In2SiGeS6 in Cm
functional: rVV10
average distance from Si to its 4 nearest neighbors: 2.193 angstrom

Sn5SiO12 in Cm
functional: r²SCAN
average distance from Si to its 4 nearest neighbors: 1.644 angstrom
average distance from Sn to its 4 nearest neighbors: 1.970 angstrom

Ge8SnSi in Cm
functional: r²SCAN
average distance from Si to its 4 nearest neighbors: 2.428 angstrom
average distance from Sn to its 4 nearest neighbors: 2.608 angstrom

Ba4SiGeS4Se4 in Pm
functional: r²SCAN
average distance from Si to its 4 nearest neighbors: 2.201 angstrom
average distance from Ge to its 4 nearest neighbors: 2.280 angstrom

La2Co4Si3Ge in Amm2
functional: r²SCAN
average distance from Si to its 4 nearest neighbors: 2.267 angstrom